Calculated properties

| Formula | Case | Functional | Remark | F 1s core-level binding energy (CLBE, from the surface's pre-adsorption vacuum level, aligned to one measured peak) [eV] |
|---|---|---|---|---|
| hydroxylated monoclinic HfO2(-111) surface (2.3 terminal OH/nm², 2.3 bridging OH/nm²) | F atom (bonded to C, and to Hf of the surface) of intact adsorbed CH2F2, adsorbate coverage of 0.76 per nm² | r²SCAN ΔSCF on r²SCAN+rVV10 geometries | its lab check passed, but had no case like this | 693.00 |